DFT results

Calculations on the complex stacking fault on (1 1 1) with displacement vector 1/6[1 1 -2] in L12 Al3Sc with LAK + Landauer transport (remark: the same calculation in r2SCAN missed its lab check on pure metals' clean boundaries) yield an area-normalized resistance of 0.942 fΩ m², a mean electron reflectivity of 33.9 % and a Landauer conductance divided by cross-sectional area of 0.3596 ×10¹⁵ S/m².

Calculations on a-Al2O3/a-InGa3Zn2O8 interface with a nearby oxygen vacancy (6.7 Å into the amorphous InGa3Zn2O8 from interface 2, total charge 0, reaction: the O vacancy + H2 → 2 H on its cations) with HSE06 (remark: one path at one site in one model; not checked against measurements) yield an activation energy of the forward reaction of 1.22 eV, a reverse barrier of 0.88 eV and an EFS − EIS of 0.34 eV.

Calculations on the etch step (*O)SiF3 + H2O(g) → *OH + SiF3(OH)(g) (H2O breaking the last Si-O back bond; once the site has reacted with 1 HF) on α-quartz SiO2(0001) with 9.7 Q2 silanols (OH groups) per nm² (in-plane supercell area: 1.44 nm2) with r2SCAN+rVV10 (remark: this method missed its lab check on barriers) yield an activation energy from the adsorbed state of 1.28 eV, a transition-state energy relative to the separated reactants of 0.77 eV, a transition-state energy relative to the adsorbed products of 1.15 eV and an overall barrier including desorption (largest rise from any state to a later one) of 1.28 eV.

With r2SCAN ΔSCF on r2SCAN+rVV10 geometries, we obtain for a surface O atom (bonded to 3 La, and to Hf of the adsorbate; 0.5 Å above the adsorbate-free surface's top heavy atom) beside the adsorbed product of the step Hf(NMe2)4 → Hf(NMe2)3* + NMe2* on bare hexagonal La2O3(0001) (coverage 0.83 per nm²) (remark: its lab check passed, but had no case like this; the substrate's O line converged slowly; the product may have lower forms) an O 1s CLS in the initial-state approximation, relative to the substrate peak of 0.10 eV.

Calculations on an intermediate of the gas-phase ligand exchange Ni(acac)2 + BH3 → NiH(acac) + BH2OC(CH3)(CHC(CH3)(O)) (triplet, with both the old and the new bonds; acac: acetylacetonate) with ωB97X-D3(BJ) (remark: a ground state's spin is unsure) yield an entropy difference ΔS vs. free reactants (298 K, 1 bar) of -150.2 J/(mol K).

Calculations on a Zn atom (bonded to 4 O; 3.10 Å from the defect) at interstitial H (charge -1; as a hydroxyl; nearest metals Zn at 2.2 Å, Zn at 2.4 Å, In at 2.8 Å, Ga at 2.9 Å and Zn at 3.1 Å) in InGaZnO4 (amorphous) with LAK on r2SCAN geometries (remark: such values missed their lab check; a learned potential made the glass; metals trap two of the electrons, and in HSE06 such forms are almost never as stable as charge +1; includes a lasting rearrangement of the glass) yield a nuclear quadrupole coupling constant C_Q of ⁶⁷Zn of 21.1 MHz.

With DD-PBE0 on HSE06 geometries, we obtain for interstitial Ti in beta-Si3N4 (space group P63/m) (charge 0, spin 1, about Ci symmetry, nucleus: Si with 4 N at 1.72 to 1.75 Å, 2.8 Å from the atom with the most spin, mean of 2 alike) (remark: this charge is never the stable one) an atomic spin population (Voronoi partitioning) of 0.027 electrons.

Calculations on an O atom (bonded to 1 In and 3 Zn at 1.94 to 2.21 Å) in a-InGaZnO (In:Ga:Zn = 1:1:4) (quenched structure 3, no defects) with r2SCAN with semicore states (remark: such values missed their lab check; a learned potential made the glass; the sign means little, as η is near 1) yield a ¹⁷O QCC (C_Q) of -2.62 MHz.